We ran DFT-r2SCAN on Ni15Mn4Sb (001) [P4/mmm, no. 123] and found that its surface energy is 1.59 J/m².